DFT results

According to PBEsol, lutetium(III) fluoride (LuF3) [#176] (constrained to the NpF3 lattice) has a compression modulus of 32 GPa.
According to PET-OMat-S (machine-learned potential), Na2Cu2CrTe4 [#12] has a compression modulus of 32 GPa.
According to PET-OMat-S (machine-learned potential), WRhNi2 [P4/mmm] has a compression modulus of 236 GPa.
At the MACE-MPA-0 (machine-learned potential) level, AgZn2GaS4 [Aem2] shows a compression modulus of 65 GPa.
According to PET-OMAD-S (machine-learned potential), Sc2CuAl3 [P3m1] (on the lattice of Sc2CuGa3) has a compression modulus of 99 GPa.
At the MACE-MPA-0 (machine-learned potential) level, YSc2InN4 [P2/m] shows a compression modulus of 174 GPa.
According to MACE-MPA-0 (machine-learned potential), CsHg [#2] has a compression modulus of 5 GPa.
At the PET-OMAD-S (machine-learned potential) level, PtAg [Pmmn] shows a compression modulus of 178 GPa.
At the PET-MAD-S 1.6 (machine-learned potential) level, ordered RbZn0.5Hg0.5F3 [#225] shows a compression modulus of 69 GPa.
According to MACE-MPA-0 (machine-learned potential), Cs2MgH4 [#139] has a compression modulus of 21 GPa.
At the PBEsol level, HfTi2GeO8 [#65] shows a compression modulus of 225 GPa.
According to BLYP, Rb3NiH6 [Fm-3m] has a compression modulus of 17 GPa.
At the MACE-MPA-0 (machine-learned potential) level, TaTiV2Pd12 [#139] shows a compression modulus of 187 GPa.
At the r2SCAN level, CsLi2Cl3 [P-4m2] (on the lattice of CsLi2Br3) shows a compression modulus of 9 GPa.
According to PET-OMAD-S (machine-learned potential), ordered Cs0.5K0.5MgSb0.75As0.25 [#107] has a compression modulus of 20 GPa.
According to PBEsol, Nb4Mn4Ni4GaSi3 [#215] has a compression modulus of 219 GPa.